DFT results

## ScRhPd4H4 (scandium rhodium palladium hydride) in Cmmm, No. 65
r2SCAN meta-GGA results
net moment: 0.00 μB per atom

## Li2HgSiTe4 in I-42m, No. 121
HSE06 hybrid DFT results
net moment: 0.00 μB per atom

## Ge5Te4I2 in Cm, No. 8
optB88-vdW, at 0 K, by one route results
spontaneous polarisation: 42.8 μC/cm²

## HfAs (hafnium arsenide) in P6_3/mmc, No. 194
phonons alone in r2SCAN, at 300 K results
mean free path of electrons at 300 K in r2SCAN: 5.4 nm

## intermetallic HoLu3 in Pm-3m, No. 221
r2SCAN meta-GGA results
remark: 4f moments left out; the magnetic order is undecided
net moment: 0.00 μB per atom

## MnP-type IrSi
time-dependent r2SCAN results
main peak of electron energy loss by TDDFT: 24.1 eV

## BiTaS2 in P63/mmc
r2SCAN meta-GGA results
net moment: 0.00 μB per atom

## Sr2TiO4 in P4/mmm
r2SCAN meta-GGA results
net moment: 0.00 μB per atom

## CsGa2SbSe2 in P-4m2, No. 115
r2SCAN+rVV10 results
calculated Kane energy of the transition across the least direct gap: 1.36 eV

## half-Heusler YPdBi in F-43m
r2SCAN+rVV10 results
net moment: 0.00 μB per atom

## CsLiAl2Sb2 in P3m1
r2SCAN meta-GGA results
energy of formation: -0.43 eV per atom

## Ba2LaAg5S6 (barium lanthanum silver sulfide) in C2/m, No. 12
HSE06 hybrid DFT results
calculated least direct gap: 2.43 eV

## Sr2Hf(CN2)4 in Pmna, No. 53
DFT (PBEsol) results
density: 3.52 g/cm³

## Ir3Te5Se in R3, No. 146
r2SCAN meta-GGA results
volume: 24.3 Å³ per atom

## CsMgSb (cesium magnesium antimonide) in P6_3/mmc, No. 194
r2SCAN+rVV10 results
energy of formation: -0.62 eV per atom

## LiTm2PS2 in R3m, No. 160
HSE06 hybrid DFT results
remark: 4f levels left out
calculated band gap: 0.79 eV

## LiBH4 in I-4, No. 82
HSE06 hybrid DFT results
calculated least direct gap: 8.33 eV

## C15 CeNi2
r2SCAN meta-GGA results
mean screening shift of Ni 2p3/2: -0.30 eV

## PbSb2Se2S2 in R-3m
r2SCAN+rVV10 results
hole mass in the heaviest direction: 0.27 mₑ
holes' distance to the next band at their edge: 1.47 eV
electrons' least distance to the next band, among the states near their edge: 0.79 eV
holes' least distance to the next band, among the states near their edge: 1.10 eV
greatest mass of either carrier in any direction: 0.27 mₑ

## Y2O2Te in I4/mmm, No. 139
r2SCAN meta-GGA results
volume: 19.2 Å³ per atom

## CuAl2-type CuIn2 in I4/mcm, No. 140
r2SCAN meta-GGA results
net moment: 0.00 μB per atom

## hcp TcH
r2SCAN with the coupling to phonons results
Sommerfeld coefficient γ in r2SCAN: 2.22 mJ/(mol K²)

## PdAuSb2 (palladium gold antimonide) in P-3m1, No. 164
r2SCAN meta-GGA results
volume: 22.3 Å³ per atom

## Cs2MoSe4 in Pnma
r2SCAN+rVV10 results
energy of formation: -1.04 eV per atom